Computed values

SrLa2AlO (P4/mmm) by optB86b-vdW -> density of electronic states g(E) within roughly 0.2 eV on either side of the Fermi level 0.483 states/eV per atom
IrNi2Ag (R-3m) by HSE -> min. optical phonon freq. at Γ (imag. as negative) 61.82 cm^-1